First-principles data

crystal	symmetry	case	theory	remark	electron band mass [mₑ]
BiIn3O6	R3, No. 146	-	BLYP	-	1.06
Si2CN4	Aea2, No. 41	+1.2% biaxial strain in the (001) plane	GFN1-xTB (tight binding)	-	1.52
Y2Al5BN8	P3m1, No. 156	-	PBE	-	0.34
Sb2O5	P21/c	-1.6% biaxial strain in the (100) plane	PBEsol	doubtful: this method may have relaxed the cell to another structure than the given one	0.20